DFT results

When an H atom (neighbours Zn at 1.66 Å (which has 3 O), Zn at 1.88 Å (4 O); nearest O at 2.56 and 2.57 Å) at interstitial H (charge -1; as H on metal; nearest metals Zn at 1.7 Å, Zn at 1.9 Å, Zn at 2.3 Å, Zn at 2.8 Å and Zn at 3.0 Å) in amorphous ternary oxide containing gallium and zinc in a mole ratio of 1 to 1 is calculated with LAK on r2SCAN geometries (remark: such values missed their lab check, which had only other elements; a learned potential made the glass; usually not the lowest form at this charge; includes a lasting rearrangement of the glass), the quadrupole coupling C_Q of ²H is -0.035 MHz and the field-gradient asymmetry η is 0.88. We ran LAK on r2SCAN geometries on an H atom (of a hydroxyl; nearest O at 1.021 and 1.49 Å; its O has In at 2.20 Å (which has 5 O), In at 2.32 Å (4 O), In at 2.33 Å (6 O)) at interstitial H (charge -1; as a hydroxyl; nearest metals In at 2.5 Å, In at 2.7 Å, Ga at 2.8 Å, In at 2.8 Å and In at 2.9 Å) in amorphous In-Ga-Zn oxide (In:Ga:Zn = 2:2:1) (remark: such values missed their lab check, which had only other elements; a learned potential made the glass; metals trap two of the electrons, and in HSE06 such forms are almost never as stable as charge +1) and found that its quadrupole coupling C_Q of ²H is 0.144 MHz and its field-gradient asymmetry η is 0.11. When an H atom (neighbours In at 1.84 Å (which has 5 O), Zn at 1.86 Å (4 O), Zn at 1.87 Å (4 O); nearest O at 2.33 and 2.37 Å) at interstitial H (charge -1; as H on metal; nearest metals In at 1.8 Å, Zn at 1.9 Å, Zn at 1.9 Å, Zn at 2.3 Å and Ga at 3.2 Å) in amorphous multicomponent oxide with In, Ga and Zn cations in a mole ratio of 2:1:1 is calculated with r2SCAN (remark: such values missed their lab check, which had only other elements; a learned potential made the glass; usually not the lowest form at this charge), the quadrupole coupling C_Q of ²H is 0.045 MHz and the field-gradient asymmetry η is 0.66. When an H atom (of a hydroxyl; nearest O at 0.967 and 2.49 Å; its O has Zn at 1.89 Å (which has 4 O), Zn at 2.13 Å (6 O)) at interstitial H (charge -1; as a hydroxyl; nearest metals Ga at 2.3 Å, Zn at 2.3 Å, Zn at 2.4 Å, Zn at 2.6 Å and Zn at 2.7 Å) in amorphous ternary oxide containing gallium and zinc in a mole ratio of 1 to 2 is calculated with r2SCAN (remark: such values missed their lab check, which had only other elements; a learned potential made the glass; metals trap two of the electrons, and in HSE06 such forms are almost never as stable as charge +1; includes a lasting rearrangement of the glass), the quadrupole coupling C_Q of ²H is 0.295 MHz and the field-gradient asymmetry η is 0.04. When an H atom (of a hydroxyl; nearest O at 1.014 and 1.53 Å; its O has In at 2.13 Å (which has 6 O), In at 2.42 Å (5 O), In at 2.50 Å (6 O), In at 2.62 Å (5 O)) at interstitial H (charge -1; as a hydroxyl; nearest metals In at 2.5 Å, In at 2.6 Å, In at 2.6 Å, In at 2.7 Å and In at 3.0 Å) in amorphous ternary oxide containing indium and zinc in a mole ratio of 5 to 1 is calculated with r2SCAN (remark: such values missed their lab check, which had only other elements; a learned potential made the glass; it may ionize in a larger cell; metals trap two of the electrons, and in HSE06 such forms are almost never as stable as charge +1; includes a lasting rearrangement of the glass), the quadrupole coupling C_Q of ²H is 0.157 MHz and the field-gradient asymmetry η is 0.03. We ran HSE06 on r2SCAN geometries on an H atom (neighbours Ga at 1.55 Å (which has 4 O); nearest O at 2.35 and 2.65 Å) at interstitial H (charge -1; as H on metal; nearest metals Ga at 1.5 Å, Ga at 2.2 Å, Ga at 2.8 Å, Ga at 3.1 Å and Ga at 3.7 Å) in amorphous ternary oxide containing indium and gallium in a mole ratio of 1 to 2 (remark: such values missed their lab check, which had only other elements; a learned potential made the glass; usually not the lowest form at this charge; includes a lasting rearrangement of the glass) and found that its quadrupole coupling C_Q of ²H is 0.088 MHz and its field-gradient asymmetry η is 0.07. When an H atom (neighbours Ga at 1.60 Å (which has 3 O), Zn at 2.18 Å (4 O), In at 2.29 Å (5 O); nearest O at 2.44 and 2.63 Å) at an O vacancy holding one H (charge +1; as H on metal; the missing O was bonded to 1 In, 2 Ga and 1 Zn; nearest metals Ga at 1.8 Å, Zn at 2.1 Å, In at 2.3 Å, Ga at 2.3 Å and Ga at 3.4 Å) in InGaZnO4 (amorphous) is calculated with HSE06 on r2SCAN geometries (remark: such values missed their lab check, which had only other elements; a learned potential made the glass), the quadrupole coupling C_Q of ²H is 0.071 MHz and the field-gradient asymmetry η is 0.25. We ran LAK on r2SCAN geometries on an H atom (of a hydroxyl; nearest O at 0.984 and 1.99 Å; its O has Ga at 2.05 Å (which has 5 O), Zn at 2.12 Å (5 O), In at 2.22 Å (5 O)) at interstitial H (charge +1; as a hydroxyl; nearest metals Zn at 2.6 Å, Ga at 2.7 Å, Zn at 2.8 Å, Zn at 2.8 Å and In at 2.9 Å) in amorphous multicomponent oxide with In, Ga and Zn cations in a mole ratio of 5:1:6 (remark: such values missed their lab check, which had only other elements; a learned potential made the glass) and found that its quadrupole coupling C_Q of ²H is 0.241 MHz and its field-gradient asymmetry η is 0.03. When an H atom (of a hydroxyl; nearest O at 0.973 and 2.25 Å; its O has Ga at 1.91 Å (which has 5 O), In at 2.32 Å (6 O)) at interstitial H (charge +1; as a hydroxyl; nearest metals Ga at 2.4 Å, In at 2.7 Å, Ga at 2.8 Å, Ga at 3.0 Å and In at 3.2 Å) in amorphous In-Ga oxide (In:Ga = 2:1) is calculated with r2SCAN (remark: such values missed their lab check, which had only other elements; a learned potential made the glass), the quadrupole coupling C_Q of ²H is 0.274 MHz and the field-gradient asymmetry η is 0.09. We ran r2SCAN on an H atom (neighbours In at 1.91 Å (which has 4 O), In at 1.92 Å (5 O); nearest O at 2.32 and 2.56 Å) at interstitial H (charge -1; as H on metal; nearest metals In at 1.9 Å, In at 1.9 Å, Ga at 2.7 Å, Zn at 3.0 Å and Zn at 3.0 Å) in amorphous multicomponent oxide with In, Ga and Zn cations in a mole ratio of 3:1:1 (remark: such values missed their lab check, which had only other elements; a learned potential made the glass; usually not the lowest form at this charge; includes a lasting rearrangement of the glass) and found that its quadrupole coupling C_Q of ²H is 0.035 MHz and its field-gradient asymmetry η is 0.81. When an H atom (of a hydroxyl; nearest O at 0.967 and 2.31 Å; its O has In at 2.12 Å (which has 6 O), In at 2.31 Å (6 O)) at interstitial H (charge +1; as a hydroxyl; nearest metals In at 2.7 Å, Ga at 2.9 Å, In at 2.9 Å, Ga at 3.2 Å and Ga at 3.3 Å) in amorphous multicomponent oxide with In, Ga and Zn cations in a mole ratio of 1:2:1 is calculated with r2SCAN (remark: such values missed their lab check, which had only other elements; a learned potential made the glass; includes a lasting rearrangement of the glass), the quadrupole coupling C_Q of ²H is 0.299 MHz and the field-gradient asymmetry η is 0.02. We ran r2SCAN on an H atom (neighbours In at 1.82 Å (which has 5 O), In at 2.04 Å (5 O); nearest O at 2.37 and 2.43 Å) at interstitial H (charge -1; as H on metal; nearest metals In at 1.8 Å, In at 2.0 Å, In at 2.9 Å, In at 2.9 Å and In at 3.0 Å) in amorphous ternary oxide containing indium and zinc in a mole ratio of 1 to 1 (remark: such values missed their lab check, which had only other elements; a learned potential made the glass; usually not the lowest form at this charge) and found that its quadrupole coupling C_Q of ²H is 0.043 MHz and its field-gradient asymmetry η is 0.64. When an H atom (neighbours In at 1.92 Å (which has 5 O), In at 2.28 Å (5 O), In at 2.34 Å (5 O); nearest O at 2.63 and 2.74 Å) at an O vacancy holding one H (charge +1; as H on metal; the missing O was bonded to 3 In and 1 Zn; nearest metals In at 2.1 Å, In at 2.3 Å, Zn at 2.3 Å, In at 2.4 Å and Zn at 3.2 Å) in amorphous In-Ga-Zn oxide (In:Ga:Zn = 4:2:3) is calculated with LAK on r2SCAN geometries (remark: such values missed their lab check, which had only other elements; a learned potential made the glass), the quadrupole coupling C_Q of ²H is 0.026 MHz and the field-gradient asymmetry η is 0.18. We ran r2SCAN on an H atom (neighbours Zn at 1.76 Å (which has 3 O), In at 1.84 Å (5 O); nearest O at 2.59 and 2.60 Å) at an O vacancy holding one H (charge +1; as H on metal; the missing O was bonded to 3 In and 1 Zn; nearest metals Zn at 2.2 Å, In at 2.2 Å, In at 2.3 Å, In at 2.3 Å and Zn at 3.4 Å) in amorphous ternary oxide containing indium and zinc in a mole ratio of 2 to 1 (remark: such values missed their lab check, which had only other elements; a learned potential made the glass) and found that its quadrupole coupling C_Q of ²H is 0.063 MHz and its field-gradient asymmetry η is 0.23. When an H atom (of a hydroxyl; nearest O at 0.970 and 2.32 Å; its O has Ga at 1.90 Å (which has 4 O), Ga at 2.15 Å (5 O)) at interstitial H (charge +1; as a hydroxyl; nearest metals Ga at 2.4 Å, Ga at 2.6 Å, Ga at 2.6 Å, Ga at 3.1 Å and Ga at 3.4 Å) in amorphous Ga2O3 is calculated with r2SCAN (remark: such values missed their lab check, which had only other elements; a learned potential made the glass; includes a lasting rearrangement of the glass), the quadrupole coupling C_Q of ²H is 0.287 MHz and the field-gradient asymmetry η is 0.07. We ran LAK on r2SCAN geometries on an H atom (of a hydroxyl; nearest O at 0.997 and 1.66 Å; its O has In at 2.13 Å (which has 6 O), In at 2.29 Å (6 O), In at 2.36 Å (6 O)) at interstitial H (charge -1; as a hydroxyl; nearest metals In at 2.6 Å, In at 2.7 Å, In at 2.8 Å, In at 2.9 Å and In at 2.9 Å) in In2O3 (amorphous) (remark: such values missed their lab check, which had only other elements; a learned potential made the glass; it may ionize in a larger cell; metals trap two of the electrons, and in HSE06 such forms are almost never as stable as charge +1; includes a lasting rearrangement of the glass) and found that its quadrupole coupling C_Q of ²H is 0.201 MHz and its field-gradient asymmetry η is 0.06. When an H atom (neighbours Zn at 1.67 Å (which has 3 O), Ga at 2.01 Å (4 O), In at 2.12 Å (4 O); nearest O at 2.46 and 2.57 Å) at an O vacancy holding one H (charge +1; as H on metal; the missing O was bonded to 1 In, 1 Ga and 2 Zn; nearest metals Ga at 1.8 Å, Zn at 1.9 Å, In at 2.4 Å, Zn at 2.6 Å and Ga at 3.6 Å) in amorphous multicomponent oxide with In, Ga and Zn cations in a mole ratio of 1:3:2 is calculated with LAK on r2SCAN geometries (remark: such values missed their lab check, which had only other elements; a learned potential made the glass; the sign means little, as η is near 1), the quadrupole coupling C_Q of ²H is -0.043 MHz and the field-gradient asymmetry η is 0.85. We ran r2SCAN on an H atom (of a hydroxyl; nearest O at 0.971 and 2.00 Å; its O has In at 2.19 Å (which has 6 O), In at 2.19 Å (7 O), In at 2.40 Å (6 O)) at interstitial H (charge -1; as a hydroxyl; nearest metals Ga at 2.4 Å, In at 2.4 Å, Zn at 2.6 Å, In at 2.8 Å and In at 3.1 Å) in amorphous In-Ga-Zn oxide (In:Ga:Zn = 10:1:1) (remark: such values missed their lab check, which had only other elements; a learned potential made the glass; metals trap two of the electrons, and in HSE06 such forms are almost never as stable as charge +1; includes a lasting rearrangement of the glass) and found that its quadrupole coupling C_Q of ²H is 0.272 MHz and its field-gradient asymmetry η is 0.06. When an H atom (neighbours Zn at 1.74 Å (which has 3 O), In at 1.89 Å (5 O); nearest O at 2.59 and 2.61 Å) at an O vacancy holding two H (charge 0; as two H on metals; the missing O was bonded to 3 In and 1 Zn; nearest metals In at 2.0 Å, In at 2.5 Å, Zn at 2.5 Å, In at 2.7 Å and In at 2.8 Å) in amorphous In-Ga-Zn oxide (In:Ga:Zn = 5:1:3) is calculated with LAK on r2SCAN geometries (remark: such values missed their lab check, which had only other elements; a learned potential made the glass; includes a lasting rearrangement of the glass), the quadrupole coupling C_Q of ²H is 0.052 MHz and the field-gradient asymmetry η is 0.41. We ran LAK on r2SCAN geometries on an H atom (of a hydroxyl; nearest O at 0.970 and 2.46 Å; its O has Zn at 1.98 Å (which has 4 O), In at 2.19 Å (5 O), In at 2.53 Å (6 O)) at interstitial H (charge +1; as a hydroxyl; nearest metals Zn at 2.3 Å, In at 2.6 Å, In at 2.8 Å, Ga at 2.8 Å and Zn at 3.3 Å) in amorphous multicomponent oxide with In, Ga and Zn cations in a mole ratio of 1:1:2 (remark: such values missed their lab check, which had only other elements; a learned potential made the glass) and found that its quadrupole coupling C_Q of ²H is 0.291 MHz and its field-gradient asymmetry η is 0.03. We ran HSE06 on r2SCAN geometries on an H atom (neighbours In at 1.96 Å (which has 5 O), In at 2.05 Å (5 O), In at 2.25 Å (5 O); nearest O at 2.69 and 2.73 Å) at an O vacancy holding one H (charge +1; as H on metal; the missing O was bonded to 3 In and 1 Ga; nearest metals In at 2.0 Å, In at 2.2 Å, In at 2.3 Å, Ga at 2.9 Å and In at 3.7 Å) in amorphous ternary oxide containing indium and gallium in a mole ratio of 3 to 1 (remark: such values missed their lab check, which had only other elements; a learned potential made the glass) and found that its quadrupole coupling C_Q of ²H is -0.032 MHz and its field-gradient asymmetry η is 0.79. We ran r2SCAN on an H atom (neighbours Zn at 1.73 Å (which has 4 O), Zn at 1.75 Å (5 O), Zn at 1.77 Å (4 O); nearest O at 2.39 and 2.41 Å) at interstitial H (charge -1; as H on metal; nearest metals Zn at 1.7 Å, Zn at 1.7 Å, Zn at 1.8 Å, Zn at 2.8 Å and In at 3.2 Å) in amorphous ternary oxide containing indium and zinc in a mole ratio of 1 to 2 (remark: such values missed their lab check, which had only other elements; a learned potential made the glass; it may ionize in a larger cell; usually not the lowest form at this charge) and found that its quadrupole coupling C_Q of ²H is -0.031 MHz and its field-gradient asymmetry η is 0.65. We ran LAK on r2SCAN geometries on an H atom (neighbours Zn at 1.56 Å (which has 3 O); nearest O at 2.75 and 2.85 Å) at interstitial H (charge -1; as H on metal; nearest metals Zn at 1.6 Å, Zn at 2.7 Å, Zn at 2.8 Å, Zn at 3.0 Å and Zn at 3.2 Å) in amorphous ternary oxide containing gallium and zinc in a mole ratio of 1 to 5 (remark: such values missed their lab check, which had only other elements; a learned potential made the glass; usually not the lowest form at this charge; includes a lasting rearrangement of the glass) and found that its quadrupole coupling C_Q of ²H is 0.069 MHz and its field-gradient asymmetry η is 0.03. When an H atom (neighbours Ga at 1.57 Å (which has 3 O); nearest O at 2.52 and 2.76 Å) at an O vacancy holding one H (charge +1; as H on metal; the missing O was bonded to 3 In and 1 Ga; nearest metals Ga at 1.8 Å, In at 2.4 Å, In at 2.5 Å, In at 2.5 Å and Ga at 3.6 Å) in amorphous multicomponent oxide with In, Ga and Zn cations in a mole ratio of 2:1:2 is calculated with LAK on r2SCAN geometries (remark: such values missed their lab check, which had only other elements; a learned potential made the glass), the quadrupole coupling C_Q of ²H is 0.076 MHz and the field-gradient asymmetry η is 0.00. When an H atom (neighbours Ga at 1.58 Å (which has 3 O), Ga at 1.94 Å (4 O); nearest O at 2.46 and 2.49 Å; H at 2.20 Å) at an O vacancy holding two H (charge 0; as two H on metals; the missing O was bonded to 3 Ga; nearest metals Ga at 1.9 Å, Ga at 2.0 Å, Ga at 2.4 Å, Ga at 3.3 Å and Ga at 3.4 Å) in amorphous ternary oxide containing gallium and zinc in a mole ratio of 2 to 1 is calculated with LAK on r2SCAN geometries (remark: such values missed their lab check, which had only other elements; a learned potential made the glass), the quadrupole coupling C_Q of ²H is 0.100 MHz and the field-gradient asymmetry η is 0.04. When an H atom (neighbours Ga at 1.56 Å (which has 3 O); nearest O at 2.76 and 2.77 Å) at an O vacancy holding two H (charge +2; as one H on metal and a hydroxyl; the missing O was bonded to 3 Ga; nearest metals Ga at 1.8 Å, Ga at 2.4 Å, Ga at 2.8 Å, Ga at 2.9 Å and Ga at 3.1 Å) in amorphous In-Ga-Zn oxide (In:Ga:Zn = 1:4:1) is calculated with HSE06 on r2SCAN geometries (remark: such values missed their lab check, which had only other elements; a learned potential made the glass), the quadrupole coupling C_Q of ²H is 0.077 MHz and the field-gradient asymmetry η is 0.06. When an H atom (of a hydroxyl; nearest O at 0.980 and 1.79 Å; its O has In at 2.13 Å (which has 5 O), In at 2.37 Å (5 O), In at 2.45 Å (6 O)) at interstitial H (charge -1; as a hydroxyl; nearest metals In at 2.4 Å, Zn at 2.5 Å, In at 2.5 Å, In at 2.8 Å and In at 2.9 Å) in amorphous In-Ga-Zn oxide (In:Ga:Zn = 4:1:1) is calculated with HSE06 on r2SCAN geometries (remark: such values missed their lab check, which had only other elements; a learned potential made the glass; metals trap two of the electrons, and in HSE06 such forms are almost never as stable as charge +1; includes a lasting rearrangement of the glass), the quadrupole coupling C_Q of ²H is 0.249 MHz and the field-gradient asymmetry η is 0.05.